DFT results

At the PBEsol ΔSCF on r²SCAN+rVV10 geometries level, a surface Ta atom (bonded to 10 Ta, and to Ge of the adsorbate; 0.1 Å above the adsorbate-free surface's top heavy atom) beside reacted GeH4 (split into GeH (on Ta) and 3 × H (on Ta)) on adsorbate-free Ta(110) (adsorption density 0.81 nm⁻²) (remark: its lab check passed, but had no case like this; other products may be lower) shows a core-level Ta 4f7/2 binding energy (from the Fermi level, calibrated to one measured line) of 22.04 eV and a core-level Ta 4f7/2 binding-energy shift (relative to the substrate's own line) of 0.48 eV.